a Ge vacancy near the interface of pseudomorphic Si0.75Ge0.25 on Si(001), 3.4 Å into the Si0.75Ge0.25 from interface 1, at a site bonded to 2 Ge + 2 Si, Fermi level at the VBM of Si0.75Ge0.25, against Ge; r²SCAN (remark: one site in one model; includes a wider rearrangement of the stack; not checked against measurements); formation energy (q = 0) 3.24 eV; formation energy (q = -1) 3.50 eV; formation energy (q = -2) 3.96 eV
Mo(N(CH3)2)(NH2) adsorbed on Mo/N-terminated β-Mo2N(001); RPBE//rev-vdW-DF2 (remark: the same calculation in rev-vdW-DF2 missed its lab check); E_f (vs. Mo(s), CH4(g), NH3(g), H2(g)) 2.17 eV
BH2_ads on ruthenium (0001); r²SCAN+rVV10//rev-vdW-DF2 (remark: the same calculation in rev-vdW-DF2 missed its lab check); E_form using BH3 gas and H2 gas as references -2.56 eV
O interstitial in amorphous InGaZnO4, at a site where it rests at charge 0 as a peroxide ion, with O bonded to Ga at 1.98 Å, Zn at 2.23 Å, In at 2.25 Å, and O bonded to Ga at 1.97 Å, Zn at 2.43 Å, Fermi level at the conduction band minimum, against ½O2; HSE06 (relaxed in HSE06) (remark: a learned potential made the glass; not checked against measurements, and a related check on crystals missed; one site in one model); defect formation energy, q = 0 1.22 eV; defect formation energy, q = -1 -0.10 eV; defect formation energy, q = -2 -1.54 eV
CH2C(O)O_ads on copper (111); RPBE//rev-vdW-DF2 (remark: the same calculation in rev-vdW-DF2 missed its lab check); formation energy w.r.t. CH4(g) + H2O(g) + H2(g) 4.45 eV
adsorbed SiHCl2 on Si-terminated NbSi2(10-12); rev-vdW-DF2 (remark: this method missed its lab check); formation energy w.r.t. HCl(g) + SiH4(g) + H2(g) -2.49 eV
adsorbed SiICH2CHCH2 on the Si-terminated (011) facet of IrSi (axes chosen so that b < a < c); RPBE//rev-vdW-DF2 (remark: the same calculation in rev-vdW-DF2 missed its lab check); formation energy relative to CH4(g), SiH4(g), HI(g) and H2(g) 1.46 eV
adsorbed Ni(CH2CHCH2)(CH2CCH2) on the Ni-terminated (100) surface of δ-Ni2Si (axis convention b < a < c); r²SCAN+rVV10//rev-vdW-DF2 (remark: the same calculation in rev-vdW-DF2 missed its lab check); formation energy w.r.t. Ni(s) + CH4(g) + H2(g) 5.45 eV